Simulation summary

Task: estimate the LAK on r²SCAN geometries result for an O atom (bonded to 3 Ga; 1.94 Å from the defect) at an O vacancy with one H 4.1 Å away (charge +1; as H on metal; the missing O was bonded to 3 Ga; the metals nearest to the vacant site are Ga at 2.2 Å, Ga at 2.6 Å, Ga at 2.9 Å, Ga at 3.1 Å and Ga at 3.1 Å) in amorphous In-Ga oxide (In:Ga = 1:5) (remark: such values missed their lab check; a learned potential made the glass).
Answer: ¹⁷O quadrupolar coupling constant C_Q 5.14 MHz

Q: What does r²SCAN on HSE06 geometries give for gallium-site manganese complexed with interstitial beryllium in GaN (charge +1, spin 5/2, about Cs symmetry, nucleus: Ga with 4 N at 1.91 to 1.97 Å, 3.21 Å from the atom with the most spin)?
A: The ⁶⁹Ga quadrupolar coupling constant C_Q is 7.45 MHz and the net spin within the atom's Voronoi cell is 0.011 electrons.

Q: What does RPBE on r²SCAN geometries give for substitutional Au on the Ni site in amorphous Ni55W45 (site-averaged) (remark: not checked against measurements; a learned potential made the glass; only 1 site gave a value; sites were chosen for an easy hop of the host's atom)?
A: The E_b(solute–V_Ni), neighbouring pair, positive for attraction is -0.14 eV.

Task: estimate the rev-vdW-DF2 result for HI* → H* + I* on Br-precovered Mo(110) (6.2 Br/nm²) (slab area 1.12 × 10⁻¹⁴ cm² per cell) (remark: this method missed its lab check on clean surfaces' barriers; the saddle is mainly another motion than the bond's breaking; the clean surface's value is doubtful).
Answer: change in transition-state energy from the clean surface, with both energies relative to the gas 0.39 eV

Q: What does DFT-HSE06 give for an O vacancy with added NH near the interface of SiO2 on the polar faces of GaN (0.7 Å into the amorphous SiO2 from interface 1, the Ga face, (0001), of GaN against SiO2) (remark: one site in one model; not checked against measurements)?
A: The binding energy of NH at the defect relative to a free NH radical (positive if bound), same charge +2 before and after is 2.98 eV, the binding energy of NH at the defect relative to a free NH radical (positive if bound), same charge +1 before and after is 4.95 eV, the binding energy of NH at the defect relative to a free NH radical (positive if bound), same charge 0 before and after is 6.28 eV, the NH binding energy (positive = bound), free-radical reference, Fermi level at the top of the GaN valence band is 2.98 eV, the energy to remove the bound NH as a free radical, with E_F at mid-gap of GaN is 5.97 eV and the binding energy of NH (positive for bound) referenced to the free NH radical, E_F at the conduction-band minimum of GaN is 6.28 eV.

Task: estimate the PBEsol on rescaled r²SCAN geometries result for a freestanding 3.15 nm (100) film of PtAl2 [Fm-3m, #225] (21 atomic layers thick, Al-terminated top and bottom, current in the [001] direction at 300 K) (remark: not checked against measurements).
Answer: ballistic Landauer conductance per width 31.6 G₀/nm, conductance per unit cross-section in the ballistic limit 0.779 ×10¹⁵ S/m², ratio of ballistic conductance per cross-sectional area to that of the bulk 0.844 and relative conductivity σ/σ_bulk (constant-τ approximation, same τ for both) 0.758

Task: estimate the DFT-HSE06 result for an O vacancy with 2 N in place of 2 O beside it near the interface of orthorhombic Hf0.5Zr0.5O2(100) on amorphous SiO2 (0.7 Å from interface 1, on the orthorhombic Hf0.5Zr0.5O2 side) (remark: one site in one model; involves a charge at which two N have bonded as N2 or its anion; the defect moves or rebonds away from this site; includes a wider rearrangement of the stack; this method missed its lab check).
Answer: ε(+4/+3) − E_VBM (orthorhombic Hf0.5Zr0.5O2) 2.44 eV and ε(+3/0) − E_VBM (orthorhombic Hf0.5Zr0.5O2) 3.35 eV

Task: estimate the DD-PBE0 on HSE06 geometries result for substitutional gold complexed with interstitial vanadium in Si (charge +2, spin 1, about C2v symmetry, nucleus: Si with 4 Si at 2.35 to 2.36 Å, 4.8 Å from the atom with the most spin, mean of 2 alike).
Answer: net spin within the atom's Voronoi cell -0.002 electrons

Q: What does HSE06 on r²SCAN geometries give for an O atom (bonded to 2 Ga and 1 Zn; 3.33 Å from the defect) at an O vacancy (charge +2; the missing O was bonded to 2 Ga and 1 Zn; nearest metals Zn at 2.2 Å, Ga at 2.4 Å, Ga at 2.9 Å, Zn at 3.3 Å and Ga at 3.3 Å) in a-GaZnO (Ga:Zn = 5:1) (remark: such values missed their lab check; a learned potential made the glass; includes a lasting rearrangement of the glass)?
A: The ¹⁷O quadrupolar coupling constant C_Q is 5.30 MHz.

Task: estimate the RPBE//rev-vdW-DF2 result for CH2OH on O/Ru(10-15) at an O precoverage of 8.9 atoms/nm² (slab area 1.35 × 10⁻¹⁴ cm² per cell) (remark: the same calculation in rev-vdW-DF2 missed its lab check on clean surfaces; the search may have missed a lower arrangement of the layer).
Answer: E_f [CH4(g)/H2O(g)/H2(g) reference] 1.72 eV and adsorption energy difference from the bare surface (positive if weaker) 0.57 eV

Q: What does transition-state theory on ωB97M-V//r²SCAN+rVV10 with a CCSD(T) cluster correction give for the ligand transfer F* + AlCl2(CH3) → Cl* + AlFCl(CH3), which hands Cl to a top Si atom (originally bonded to 3 N and 1 F) on β-Si3N4(0001) surface terminated with 6.0 F and 6.0 NH per nm² (periodic surface cell, 1.50 nm² in area) (remark: r2SCAN+rVV10 missed its lab check on barriers; a higher saddle may lie on the way; a lower path may exist)?
A: The log10(rate/s⁻¹) per free site, from the gas at 1 Torr and 150 °C is -9.1, the log10(rate/s⁻¹) per free site, from the gas at 1 Torr and 250 °C is -7.3, the log10(rate/s⁻¹) per free site, from the gas at 1 Torr and 350 °C is -6.1, the log10(k/s⁻¹) from the adsorbed state at 150 °C is -6.9, the log10(k/s⁻¹) from the adsorbed state at 250 °C is -3.2 and the log10(k/s⁻¹) from the adsorbed state at 350 °C is -0.7.

Q: What does rev-vdW-DF2 give for an ordered monolayer of the amine C12H27N (R-NH2 → RNH2*, R = dodecyl) on bare Ni(111) (remark: not checked against measurements; a small difference, which magnifies errors)?
A: The ΔE_rxn per additional molecule for a coverage change from 3.85 to 4.81 nm⁻² (exothermic if negative) is -1.7 eV and the ΔE_rxn per additional molecule for a coverage change from 4.81 to 5.50 nm⁻² (exothermic if negative) is -1.1 eV.

Task: estimate the ωB97M-V//ωB97X-D3(BJ) result for gaseous Se(NiPr2) (name: (diisopropylamido)selenium) (remark: not checked against measurements).
Answer: adiabatic electron affinity 1.30 eV

Task: estimate the r²SCAN+rVV10 result for the band of the C-H stretch of CH2 bonded to C and N (mixed with the antisymmetric C-H stretch of CH2 bonded to two C; the highest in wavenumber of 3 such; 2 modes per cell) at the reacting site after the step O-H* + SiMe3(NC4H8) → O-SiMe2(NC4H8)* + CH4 on amorphous SiO2 with 4.1 OH/nm² (computational cell 1.5 nm² in area) (remark: such values missed their lab check in r2SCAN+rVV10; one small patch, and a learned potential made the glass; the product may have lower forms).
Answer: intensity-weighted band center in the harmonic approximation 3076 1/cm, anharmonicity-corrected wavenumber (Morse model) 2944 1/cm and harmonic vibrational frequency upon H-to-D isotopic substitution 2278 1/cm

Task: estimate the HSE06 on r²SCAN+rVV10 geometries result for ZnO in the flat-layer P6_3/mmc-type hexagonal structure (planarity imposed), with Na on 16.7% and Ga on 16.7% of cation sites (fully relaxed, single Zn32Na8Ga8O48 SQS) (remark: not checked against measurements).
Answer: highest occupied level relative to that of the wurtzite phase, aligned at the anions -0.29 eV and conduction band minimum relative to that of the wurtzite phase, anion-aligned 0.10 eV

Task: estimate the DFT-HSE06 result for F on O's site next to Sr on Zr's site in monoclinic ZrO2 [P21/c] (in its lowest form at each charge) (remark: it may have changed its form; not checked against measurements).
Answer: formation energy at -2% (001) biaxial strain relative to the unstrained crystal, charge state -1, Fermi level at the valence band maximum 460 meV

Q: What does optB88-vdW//rev-vdW-DF2 give for Cl elimination from adsorbed NiCl2 to adsorbed NiCl on Si-terminated NiSi2(111) already carrying 8.7 Cl/nm² (slab area 1.15 × 10⁻¹⁴ cm² per cell) (remark: the same calculation in rev-vdW-DF2 missed its lab check on clean surfaces' barriers; the saddle has no imaginary mode on a rigid slab; the surface itself rearranges; any barrier to entering the layer is left out)?
A: The saddle-point energy with respect to the gaseous reactant is -0.27 eV.

Task: estimate the rev-vdW-DF2 result for F migration toward the interior of RuAl at its Al/Ru-terminated (110) facet (most weakly bound F adatom at a coverage of 5.3 atoms/nm² (4 per cell), the rest remaining adsorbed, from its most stable surface site to its most stable subsurface site within 2.15 Å of the surface) (remark: not checked against measurements).
Answer: overall activation barrier E_a (not ZPE-corrected) 3.98 eV, zero-point energy (ZPE) contribution to the activation barrier 0.01 eV and attempt frequency ν_0 (T = 300 °C) 9.9e+11 s⁻¹

Task: estimate the rev-vdW-DF2 result for bilayer of CdI2-type ZnBr2 on ZrSe2 with parallel layers in AbC/AbC stacking (bottom-up stacking notation, uppercase anions, strained into a commensurate 1×1 cell) (remark: not checked against measurements; sensitive to the choice of valence shells).
Answer: distance from the top atomic plane of the lower layer to the bottom atomic plane of the upper layer 3.118 Å

Q: What does DFT-r2SCAN give for an O atom (bonded to 2 In and 1 Zn; 3.46 Å from the defect) at an O vacancy (charge +2; the missing O was bonded to 4 In; nearest metals In at 2.4 Å, In at 2.5 Å, In at 2.5 Å, In at 2.7 Å and Zn at 3.5 Å) in a-InZnO (In:Zn = 2:1) (remark: such values missed their lab check; a learned potential made the glass)?
A: The ¹⁷O quadrupolar coupling constant C_Q is 5.26 MHz and the asymmetry parameter η of the electric field gradient tensor is 0.64.

Q: What does DFT-r2SCAN give for a Zn atom (bonded to 4 O; 3.70 Å from the defect) at interstitial H (charge -1; as a hydroxyl; nearest metals Zn at 2.5 Å, Zn at 2.5 Å, Zn at 2.6 Å, Zn at 2.7 Å and In at 2.9 Å) in amorphous In-Zn oxide (In:Zn = 1:5) (remark: such values missed their lab check; a learned potential made the glass; it may ionize in a larger cell; metals trap two of the electrons, and in HSE06 such forms are almost never as stable as charge +1; includes a lasting rearrangement of the glass)?
A: The ⁶⁷Zn C_Q is -23.2 MHz and the asymmetry parameter η of the electric field gradient tensor is 0.53.

Task: estimate the PBEsol on HSE06 geometries result for silicon-site aluminum complexed with silicon-site boron in Si2N2O [Cmc21, #36] (charge -1, spin 1/2, about C1 symmetry, nucleus: Al with 1 O at 1.71 Å and 3 N at 1.80 to 1.90 Å, part of the defect, 1.9 Å from the atom with the most spin).
Answer: net spin within the atom's Voronoi cell 0.000 electrons

Task: estimate the ωB97M-V//r²SCAN+rVV10 result for the reaction Cu(SMe2)2* + Cl* → Cu vacancy + CuCl(SMe2)2(g) at a top Cu atom (originally bonded to 3 Cl) on CuCl(110) facet (periodic surface cell, 1.60 nm² in area) (remark: not checked against measurements; the whole slab distorted, so it may not be the real surface).
Answer: energy cost of releasing the etch product from the surface into the gas phase 2.18 eV

Task: estimate the r²SCAN-D4//ωB97X-D3(BJ) result for Rh(Me-amd)(CO)2 + O → Rh(CH3NC(CH3)NCH2)(CO)2 + OH in the gas phase (Me-amd: N,N'-dimethylacetamidinate) (remark: the same calculation in ωB97M-V missed its lab check on activation energies; the saddle lies below the separated products).
Answer: ΔH‡(298 K) relative to separated reactants on the triplet surface -104.6 kJ/mol